Simulation summary

[r2SCAN+rVV10] a-SiO2 terminated by OH at an areal density of 4.1 nm⁻², gain peak (mostly the rock of CH3 bonded to N) in the infrared difference spectrum (after less before, reacting groups only, field normal to the surface, 20 cm-1 line width) of the step O-H* + SiMe2(NMe2)2 → O-SiMe(NMe2)2* + CH4, 1.5 nm² supercell (remark: such values missed their lab check in r2SCAN+rVV10; one small patch, and a learned potential made the glass; the product may have lower forms): harmonic frequency = 1271 cm-1